Calculated properties

CaZrPt [P4/nmm] by r2SCAN → DOS at E_F with SOC 0.82 per eV per atom, SOC-corrected cohesive energy 5.09 eV atom⁻¹
Ca2Co2Rh2IrB4 [Fmmm] by r2SCAN → lightness (L*) 73, a* coordinate in CIELAB color space -2, color parameter b* 3, CIELAB chroma C* 4
NaSn2Cl5 [Pnnm] by r2SCAN+rVV10 → band gap pressure coefficient -143 meV/GPa, calculated volume deformation potential of the band gap a_V 2.54 eV, calculated derivative of the smallest direct gap with respect to ln V 2.54 eV, bulk modulus of elasticity 17.7 GPa
Li3VSiO4(CO3) [P21/m, #11] by HSE06 → calculated lowest direct bandgap 3.42 eV